DFT results

[ΔSCF with r2SCAN] hBN:C,O,Be [C_B at (-1,0), (1,2) + C_N at (0,1), (1,1) + O_N at (-1,1) + Be_B at (-1,1), strain ε = (+1%, 0%)]: triplet-state energy = 2.04 eV